DFT results

We ran r2SCAN on ZnInPS (space group No. 160) and found that its largest thickness-shear coupling k² is 0.1 %, its maximum effective transverse piezoelectric coefficient e_31,f is 0.08 C/m2 and its energy-harvesting figure of merit FOM_max is 0.06 GPa.